First-principles data

r2SCAN+SOC predicts that conduction electrons in Mg$_{3}$PtO$_{2}$(BO$_{3}$)$_{2}$ [C2/m] (remark: The electrons are so heavy that they may hop rather than move in bands, which the calculation assumes) has a Seebeck coefficient (1e+18 cm⁻³ doping, 300 K) of -809 μV/K, a Seebeck coefficient (1e+19 cm⁻³ doping, 300 K) of -611 μV/K, a Seebeck coefficient (1e+20 cm⁻³ doping, 300 K) of -412 μV/K and a Seebeck coefficient (1e+21 cm⁻³ doping, 300 K) of -214 μV/K.
r2SCAN+SOC predicts that holes in Zn2(AsO4)(OH) [P-1] has a Seebeck coefficient (1e+18 cm⁻³ doping, 300 K) of 726 μV/K, a Seebeck coefficient (1e+19 cm⁻³ doping, 300 K) of 528 μV/K, a Seebeck coefficient (1e+20 cm⁻³ doping, 300 K) of 330 μV/K and a Seebeck coefficient (1e+21 cm⁻³ doping, 300 K) of 142 μV/K.
HSE06+SOC gives conduction electrons in BiGa$_{2}$OF$_{7}$ [Imm2] a Seebeck coefficient (1e+18 cm⁻³ doping, 300 K) of -668 μV/K, a Seebeck coefficient (1e+19 cm⁻³ doping, 300 K) of -470 μV/K, a Seebeck coefficient (1e+20 cm⁻³ doping, 300 K) of -278 μV/K and a Seebeck coefficient (1e+21 cm⁻³ doping, 300 K) of -110 μV/K.
HSE06+SOC gives hole carriers in Zn$_{5}$Te$_{4}$S [Imm2] a Seebeck coefficient (1e+18 cm⁻³ doping, 300 K) of 433 μV/K, a Seebeck coefficient (1e+19 cm⁻³ doping, 300 K) of 245 μV/K, a Seebeck coefficient (1e+20 cm⁻³ doping, 300 K) of 83 μV/K and a Seebeck coefficient (1e+21 cm⁻³ doping, 300 K) of 23 μV/K.
r2SCAN+SOC predicts that conduction electrons in Cu(C$_{4}$H$_{4}$N$_{2}$)(SCN) [P2$_{1}$] (remark: The undoped crystal's own electrons and holes change the coefficient by 10 μV/K or more up to 10¹⁸ per cm³ at 900 K, and the second set's often at heavier doping and lower temperature too. Those values hang on the gap, and on giving electrons and holes the same relaxation time. r2SCAN usually makes a gap too narrow. HSE06 gives these bands a gap of 2.49 eV; The electrons are so heavy that they may hop rather than move in bands, which the calculation assumes) has a Seebeck coefficient (1e+18 cm⁻³ doping, 300 K) of -755 μV/K, a Seebeck coefficient (1e+19 cm⁻³ doping, 300 K) of -557 μV/K, a Seebeck coefficient (1e+20 cm⁻³ doping, 300 K) of -359 μV/K and a Seebeck coefficient (1e+21 cm⁻³ doping, 300 K) of -169 μV/K.
HSE06+SOC predicts that hole carriers in HfTi$_{2}$Pd$_{4}$As$_{4}$ [Pm] has a Seebeck coefficient (1e+18 cm⁻³ doping, 300 K) of 3 μV/K, a Seebeck coefficient (1e+19 cm⁻³ doping, 300 K) of 3 μV/K, a Seebeck coefficient (1e+20 cm⁻³ doping, 300 K) of 5 μV/K and a Seebeck coefficient (1e+21 cm⁻³ doping, 300 K) of 30 μV/K.
r2SCAN+SOC predicts that conduction electrons in SrAuScTe$_{3}$ [P2$_{1}$/m] (remark: The undoped crystal's own electrons and holes change the coefficient by 10 μV/K or more up to 10¹⁸ per cm³ at 300 K, up to 10¹⁹ at 600 K and up to 10¹⁹ at 900 K, and the second set's often at heavier doping and lower temperature too. Those values, of which some even have their sign reversed, hang on the gap, and on giving electrons and holes the same relaxation time. r2SCAN usually makes a gap too narrow. HSE06 gives these bands a gap of 0.57 eV) has a Seebeck coefficient (1e+18 cm⁻³ doping, 300 K) of -401 μV/K, a Seebeck coefficient (1e+19 cm⁻³ doping, 300 K) of -226 μV/K, a Seebeck coefficient (1e+20 cm⁻³ doping, 300 K) of -78 μV/K and a Seebeck coefficient (1e+21 cm⁻³ doping, 300 K) of -19 μV/K.
HSE06+SOC gives holes in YNiSb [F-43m] a Seebeck coefficient (1e+18 cm⁻³ doping, 300 K) of 397 μV/K, a Seebeck coefficient (1e+19 cm⁻³ doping, 300 K) of 209 μV/K, a Seebeck coefficient (1e+20 cm⁻³ doping, 300 K) of 75 μV/K and a Seebeck coefficient (1e+21 cm⁻³ doping, 300 K) of 25 μV/K.
HSE06+SOC gives electrons in layered LiCoO2 [R-3m] a Seebeck coefficient (1e+18 cm⁻³ doping, 300 K) of -721 μV/K, a Seebeck coefficient (1e+19 cm⁻³ doping, 300 K) of -522 μV/K, a Seebeck coefficient (1e+20 cm⁻³ doping, 300 K) of -326 μV/K and a Seebeck coefficient (1e+21 cm⁻³ doping, 300 K) of -146 μV/K.
HSE06+SOC predicts that hole carriers in alpha-ZrW$_{2}$O$_{8}$ (remark: The holes are so heavy that they may hop rather than move in bands, which the calculation assumes) has a Seebeck coefficient (1e+18 cm⁻³ doping, 300 K) of 756 μV/K, a Seebeck coefficient (1e+19 cm⁻³ doping, 300 K) of 558 μV/K, a Seebeck coefficient (1e+20 cm⁻³ doping, 300 K) of 360 μV/K and a Seebeck coefficient (1e+21 cm⁻³ doping, 300 K) of 165 μV/K.
r2SCAN+SOC gives holes in monoclinic HfO2 [P21/c] a Seebeck coefficient (1e+18 cm⁻³ doping, 300 K) of 683 μV/K, a Seebeck coefficient (1e+19 cm⁻³ doping, 300 K) of 485 μV/K, a Seebeck coefficient (1e+20 cm⁻³ doping, 300 K) of 290 μV/K and a Seebeck coefficient (1e+21 cm⁻³ doping, 300 K) of 107 μV/K.
r2SCAN+SOC gives hole carriers in SrAgAs [P6$_{3}$/mmc] (remark: The undoped crystal's own electrons and holes change the coefficient by 10 μV/K or more up to 10¹⁸ per cm³ at 300 K, up to 10¹⁹ at 600 K and up to 10¹⁹ at 900 K, and the second set's often at heavier doping and lower temperature too. Those values, of which some even have their sign reversed, hang on the gap, and on giving electrons and holes the same relaxation time. r2SCAN usually makes a gap too narrow. HSE06 gives these bands a gap of 0.32 eV) a Seebeck coefficient (1e+18 cm⁻³ doping, 300 K) of 184 μV/K, a Seebeck coefficient (1e+19 cm⁻³ doping, 300 K) of 152 μV/K and a Seebeck coefficient (1e+20 cm⁻³ doping, 300 K) of 56 μV/K.